{"formula": "RuAl (ruthenium monoaluminide)", "sg": "Pm3̄m", "case": "bound F–vacancy pair, with the vacancy on the Ru site,", "xc": "RPBE on rescaled r²SCAN geometries", "remark": "not checked against measurements", "log10 of the vacancies per host atom needed to trap half of the F (100 °C)": -40.6, "log10 of the vacancies per host atom needed to trap half of the F (400 °C)": -22.9, "log10 of the vacancies per host atom needed to trap half of the F (800 °C)": -14.7}
{"formula": "Ta₂N (tantalum heminitride)", "sg": "P3̄1m", "case": "bound F–vacancy pair, with the vacancy on the N site,, the lowest of the inequivalent N sites", "xc": "r²SCAN", "remark": "not checked against measurements; includes the vacancy's move to another kind of site", "log10 of the vacancies per host atom needed to trap half of the F (100 °C)": -12.8, "log10 of the vacancies per host atom needed to trap half of the F (400 °C)": -7.4, "log10 of the vacancies per host atom needed to trap half of the F (800 °C)": -4.9}
{"formula": "TaN", "sg": "P-6m2", "case": "F trapped at a vacancy of N", "xc": "RPBE on rescaled r²SCAN geometries", "remark": "not checked against measurements", "log10 of the vacancies per host atom needed to trap half of the F (100 °C)": -42.1, "log10 of the vacancies per host atom needed to trap half of the F (400 °C)": -23.8, "log10 of the vacancies per host atom needed to trap half of the F (800 °C)": -15.3}
{"formula": "NbAl₃ (niobium trialuminide)", "sg": "I4/mmm", "case": "bound F–vacancy pair, with the vacancy on the Al site,, the lowest of the inequivalent Al sites", "xc": "r²SCAN", "remark": "not checked against measurements", "log10 of the vacancies per host atom needed to trap half of the F (100 °C)": -21.4, "log10 of the vacancies per host atom needed to trap half of the F (400 °C)": -12.2, "log10 of the vacancies per host atom needed to trap half of the F (800 °C)": -7.9}
{"formula": "Cu (copper)", "sg": "Fm3̄m", "case": "vacancy-trapped fluorine", "xc": "RPBE on rescaled r²SCAN geometries", "remark": "not checked against measurements; it has a very soft mode at the vacancy, so its vibrations are rough", "log10 of the vacancies per host atom needed to trap half of the F (100 °C)": -27.5, "log10 of the vacancies per host atom needed to trap half of the F (400 °C)": -16.1, "log10 of the vacancies per host atom needed to trap half of the F (800 °C)": -10.9}
{"formula": "ScAl intermetallic", "sg": "Pm3̄m", "case": "bound F–vacancy pair, with the vacancy on the Sc site,", "xc": "r²SCAN+rVV10 on rescaled r²SCAN geometries", "remark": "not checked against measurements", "log10 of the vacancies per host atom needed to trap half of the F (100 °C)": -5.3, "log10 of the vacancies per host atom needed to trap half of the F (400 °C)": -3.3, "log10 of the vacancies per host atom needed to trap half of the F (800 °C)": -2.3}
{"formula": "IrAl intermetallic", "sg": "Pm3̄m", "case": "bound F–vacancy pair, with the vacancy on the Al site,", "xc": "RPBE on rescaled r²SCAN geometries", "remark": "not checked against measurements; the real crystal is probably full of vacancies, unlike this ideal one", "log10 of the vacancies per host atom needed to trap half of the F (100 °C)": -24.8, "log10 of the vacancies per host atom needed to trap half of the F (400 °C)": -13.7, "log10 of the vacancies per host atom needed to trap half of the F (800 °C)": -8.6}
{"formula": "TiN (titanium(III) nitride)", "sg": "Fm3̄m", "case": "bound F–vacancy pair, with the vacancy on the Ti site,", "xc": "r²SCAN", "remark": "not checked against measurements", "log10 of the vacancies per host atom needed to trap half of the F (100 °C)": -27.6, "log10 of the vacancies per host atom needed to trap half of the F (400 °C)": -15.8, "log10 of the vacancies per host atom needed to trap half of the F (800 °C)": -10.4}
{"formula": "NiAl (nickel monoaluminide)", "sg": "Pm3̄m", "case": "bound F–vacancy pair, with the vacancy on the Ni site,", "xc": "PBEsol on rescaled r²SCAN geometries", "remark": "not checked against measurements", "log10 of the vacancies per host atom needed to trap half of the F (100 °C)": -29.3, "log10 of the vacancies per host atom needed to trap half of the F (400 °C)": -16.6, "log10 of the vacancies per host atom needed to trap half of the F (800 °C)": -10.7}
{"formula": "Pt (platinum)", "sg": "Fm3̄m", "case": "vacancy-trapped fluorine", "xc": "r²SCAN+rVV10 on rescaled r²SCAN geometries", "remark": "not checked against measurements; run without spin, though r2SCAN would give the crystal moments", "log10 of the vacancies per host atom needed to trap half of the F (100 °C)": -39.2, "log10 of the vacancies per host atom needed to trap half of the F (400 °C)": -22.1, "log10 of the vacancies per host atom needed to trap half of the F (800 °C)": -14.2}